Simulation summary

Crystal, Space group, Method, Formation enthalpy [eV per atom]
monoclinic O4Ra2Si, C2/m, r2SCAN, -3.09
orthorhombic Hf2N4Si, Pca21, r2SCAN, -1.67